PET-MAD-S 1.6 (machine-learned potential) predicts that ScTiPd3Au4 (Cm) has a polycrystalline shear modulus in the Voigt-Reuss-Hill approximation of 45.23 GPa, an E_VRH of 121.8 GPa, a Γ-point frequency of the computational cell's topmost phonon branch of 217.1 cm^-1, a mixing enthalpy with respect to C2/m Sc2Pd3Au4 and C2/m Ti2Pd3Au4 of 0.697 meV/atom, a νH of 0.346 and a polycrystalline longitudinal sound velocity of 3.783 km s⁻¹.
BEEF-vdW gives neutral antisite titanium on the silicon sublattice in O4SiTi (F-43m, cubic) (pure-element reservoirs, 24-atom supercell) an energy of formation of -0.3 eV.